Simulation summary

DD-r²SCANH gives monoclinic ordered Mg0.75Cd0.25O (C2/m) a computed smallest direct gap of 5.673 eV.

HSE gives rhombohedral Be2Cd3STe4 (R3m) a computed smallest direct gap of 1.373 eV.

B1WC gives orthorhombic ordered Sn0.5Ge0.5O2 (Cmmm) (biaxial ε∥ = -1.5%, (001) plane) a computed smallest direct gap of 2.799 eV.

HSE gives tetragonal CdSb2 (I4122) (biaxial ε∥ = -0.75%, (110) plane) a computed smallest direct gap of 0.681 eV.